Compound	Case	Functional	Remark	Result
bare TiN(100)	bis(ethylcyclopentadienyl)ruthenium adsorbed on a full inhibitor layer of isopropanol (bound by iPrOH → C3H7O* + ½ H2; 5.0 per nm²), 1.78 nm² cell	r2SCAN+rVV10	its electronic state is in doubt	d_min(H_molecule–H_inhibitor) 2.26 Å; z(Ru, precursor) − z(top heavy atom, undisturbed layer) 4.0 Å; net QTAIM (Bader) charge of the adsorbed species 0.00 e
W(110) (clean surface)	bis(cyclopentadienyl)dimethylhafnium adsorbed on a full inhibitor layer of pyridine (bound by pyridine → C5H4N* + ½ H2; 4.7 per nm²), less one molecule per cell,, simulation cell cross-section 1.48 nm²	r2SCAN+rVV10	-	d_min(H_molecule–H_inhibitor) 2.22 Å; z(Hf, precursor) − z(top heavy atom, undisturbed layer) 2.4 Å; net QTAIM (Bader) charge of the adsorbed species -0.03 e